First-principles data

rev-vdW-DF2 predicts that Cl atom transfer from adsorbed SiClF<sub>2</sub> to the Si-terminated NiSi<sub>2</sub>(111) surface, leaving SiF<sub>2</sub>* (remark: this method missed its lab check) has a reaction barrier measured from the adsorbed reactant of 0.79 eV.
ωB97M(2)//PBE0-D3(BJ) predicts that the gas-phase reaction MgCl(hmds) → MgCl + hmds (hmds: bis(trimethylsilyl)amido) (remark: not checked against measurements) has a bond dissociation enthalpy, ΔH_298 of 389.9 kJ mol⁻¹.
RPBE on rescaled r²SCAN geometries gives a free-standing 1.68 nm diameter [100] nanowire of Cu (Fm-3m) (69 atoms per repeat, 300 K, current along the wire) (remark: not checked against measurements; the k-mesh may miscount a channel) a G<sub>ball</sub> (ΔE<sub>F</sub> = -0.2 eV) of 25.1 G₀, a G<sub>ball</sub> (ΔE<sub>F</sub> = -0.1 eV) of 25.9 G₀, a G<sub>ball</sub> (ΔE<sub>F</sub> = +0.1 eV) of 27.8 G₀ and a G<sub>ball</sub> (ΔE<sub>F</sub> = +0.2 eV) of 27.4 G₀.
r²SCAN+rVV10 predicts that the reaction SiCl4(g) → SiCl3* + Cl* (dissociative adsorption) at the two atoms of one dimer (bare Si and bare Si) on otherwise hydrogen-terminated Si(001) 2x1 surface (periodic surface cell, 2.36 nm²) has a product-state bond length of the newly formed Si–Si bond of 2.34 angstrom and an interatomic distance of the newly created Cl-Si bond in the reaction product of 2.08 angstrom.